Calculated properties

When a surface As atom (bonded to Ga, and to O and Ru of the adsorbate; 1.5 Å above the adsorbate-free surface's top heavy atom) beside intact adsorbed RuO4 on clean (110)-oriented In₀.₅Ga₀.₅As surface (coverage 0.69 per nm²) is calculated with PBEsol ΔSCF on r2SCAN+rVV10 geometries (remark: its lab check passed, but had no case like this; the alloy is an ordered stand-in; a bond of the surface opens; less sure, as electrons probably drifted into a level that the hole pulls down), the core-level As 3d5/2 binding-energy shift (relative to the substrate's own line) is 1.14 eV.